[r2SCAN+rVV10 with its own Born charges and ε∞] Ruddlesden-Popper Sr3Ti2O7, (001) film at +0.5% biaxial strain, space group I4/mmm, the ideal Ruddlesden-Popper cell's axes a ≤ b, single domain at 0 K and fixed strain (remark: this method missed its lab check): ε_a(0) = 222, static relative permittivity along the b axis = 222, static relative permittivity along the c axis = 25.8
[PBEsol] TbScO3 crystallized in a perovskite lattice, stress-free, space group Pnma, pseudocubic axes a ≤ b ≤ c, single domain at 0 K and fixed strain: ε_a(0) = 24.1, static relative permittivity along the b axis = 24.1, static relative permittivity along the c axis = 29.9
[LDA] RP-structured Sr3Hf2O7, stress-free, space group Cmc21, the ideal Ruddlesden-Popper cell's axes a ≤ b, single domain at 0 K and fixed strain (remark: not checked against measurements): ε_a(0) = 26.3, static relative permittivity along the b axis = 26.3, static relative permittivity along the c axis = 17.0
[LDA] rock-salt phase of BaO, stress-free, space group Fm-3m, pseudocubic axes a ≤ b ≤ c, single domain at 0 K and fixed strain (remark: this method missed its lab check; the soft mode is very sensitive to the pseudopotentials): ε_a(0) = 95.3, static relative permittivity along the b axis = 95.3, static relative permittivity along the c axis = 95.3